At the r2SCAN level, Gd3BiTa12O36 [Cm] shows a mass density of 8.66 g/cm^3, a ΔE vs. competing phases of 3 meV/atom and a crystal binding energy relative to isolated atoms of 7.24 eV/atom.

At the RPBE level, a LaOPb(102) slab [P4/nmm] shows an adsorption energy of OH calculated with the RPBE functional of -1.60 eV.

At the LDA level, the (010) surface of Hf2Pd2Au [Cmcm] shows a work function φ of 4.6 eV.

According to HSE06, Cd4S5Zn [R3m] has a calculated band gap E_g of 2.2 eV.

At the r2SCAN+D4 level, ScSe3 [Cmcm] shows a mass density of 5.54 g/cm^3, a ΔE vs. competing phases of 94 meV/atom and a N(E_F) of 0.16 per eV per atom.

According to band alignment in G0W0 (on r2SCAN's bands), a Cd5OS4(120) slab [I-4] has an IP (G0W0) of 7.10 eV and an E_vac − E_CBM (G0W0, most stable face) of 5.23 eV.

According to r2SCAN+rVV10, a CuGaTe4Zn2(110) slab [I-42m] has an electron affinity (semilocal DFT) of 3.83 eV and an E_vac − E_VBM (semilocal DFT) of 5.00 eV.

According to r2SCAN, O6Sr2TeZn [C2/m] has an E_form of -2.2 eV/atom.

According to r2SCAN, InSrY [P6_3/mmc] has a calculated band gap E_g of 0.0 eV.

At the r2SCAN level, the (0001) surface of RbCu3O2 [P-3m1] shows a surface formation energy of 0.3 J m⁻².

At the r2SCAN level, Zr3BiTe [P4/nmm] shows a maximum local magnetic moment of 0.60 Bohr magnetons, a magnetization of 0.00 T, a modulus of the electron spin polarization P(E_F) of 0.00 % and an energetic preference for ferromagnetism over the lowest-lying alternative ordering of -35 meV per magnetic atom.

At the r2SCAN+U level, AgCa3O32P8V4 [C2/m] (remark: the magnetic order is undecided) shows a total magnetic moment per atom of 0.0 Bohr magnetons per atom.